* Hf2RuTe2(001) surface [I4/mmm]: r²SCAN+rVV10 work function 3.95 eV
* Sc2TaN3(10-10) surface [P6_3/mmc]: DFT-r2SCAN work function 3.05 eV
* AcPd2As2(103) surface [I4/mmm]: DFT-r2SCAN work function 3.92 eV
* Sc2VRe3(0001) surface [R-3m]: DFT-r2SCAN work function 2.82 eV
* SrIr2As2(116) surface [I4/mmm]: DFT-r2SCAN work function 3.52 eV
* CrB-type ZrCu(010) surface: DFT-r2SCAN work function 3.41 eV
* Zr2Co5GeB2(110) surface [P4/mbm]: DFT-r2SCAN work function 4.21 eV
* CsCuPd3Se4 [P3m1], (11-20) surface: r²SCAN+rVV10 work function 4.00 eV